Calculated properties

With r2SCANh, we obtain for Li12Fe4NbO3(HPO4)3(PO4)4(OH) in P1, triclinic a r2SCANh band gap of 2.86 eV.

With r2SCANh, we obtain for Ca3Fe2Zr2SiO12 in I41/acd, tetragonal a r2SCANh band gap of 3.81 eV and an E_g,dir − E_g (r2SCANh) of 0.00 eV.

With r2SCANh, we obtain for La2CuO4 in Cmce a r2SCANh band gap of 2.43 eV.

Calculations on Gd3Mo6SbO24 in P1, triclinic with r2SCANh yield a r2SCANh band gap of 3.53 eV and an E_g,dir − E_g (r2SCANh) of 0.03 eV.

Calculations on Li3FeHP2O8 in P-1, triclinic with r2SCANh yield a r2SCANh band gap of 3.13 eV and an E_g,dir − E_g (r2SCANh) of 0.02 eV.

With r2SCANh, we obtain for CaMn2O4 in Pbcm a r2SCANh band gap of 3.13 eV and an E_g,dir − E_g (r2SCANh) of 0.00 eV.